Formula & Symmetry & Case & Theory & Remark & Energy of substitution [eV] \\
\hline
CdPb₅S₃Se₃ & Pmm2 & I at the S position (I_S) (site 1 of 3), site fraction 1/6 & DFT (PBEsol) & - & 0.65 \\
Ti₃C₂Si & P6₃/mmc & Pd at the Si position (Pd_Si), site fraction 1/8 & SCAN+rVV10 & doubtful: it includes the strain energy of another functional's geometry & 0.70 \\
GaRhV₂ & I4/mmm & In at the Ga position (In_Ga), site fraction 1/8 & PET-OMAD-S (machine-learned potential) & - & 1.33 \\
HgZn2Se3 & P3m1 & Fe substituting for Zn (site 4 of 4), 1 in 12 & MACE-MPA-0 (machine-learned potential) & - & 1.52 \\
Nb₂Ta₂HfC₅ & R3̄m & W at the Ta position (W_Ta), site fraction 1/8 & r²SCAN+D3(BJ) & - & 1.87 \\
Ba2CuWO6 & I4/mmm & N substituting for O (5-fold site), 1 in 24 & r2SCAN meta-GGA & - & 5.07 \\
Sc₆SiSe₃S₂ & C2/m & Bi at the Sc position (Bi_Sc) (site 2 of 2), site fraction 1/18 & MACE-MPA-0 (machine-learned potential) & - & 3.90 \\
gamma-magnesium orthogermanate & - & C at the O position (C_O), site fraction 1/32 & SOGGA & doubtful: it includes the strain energy of another functional's geometry & 8.19 \\
Ba2Pt8As & Cm & K substituting for Ba, 1 in 6 & r2SCAN meta-GGA & - & 2.38 \\
Rh₅Y₂P₂ & P4/mmm & Te at the P position (Te_P), site fraction 1/8 & r2SCAN meta-GGA & doubtful: two programs disagree under PBEsol & 2.16 \\
AgRhBa₂N & P4/mmm & O at the N position (O_N), site fraction 1/6 & r2SCAN meta-GGA & - & -2.52 \\
PdYAs & P31m & Mg at the As position (Mg_As) (next to 3 Pd and 6 Y), site fraction 1/9 & MS-B86bl & doubtful: it includes the strain energy of another functional's geometry & 3.88 \\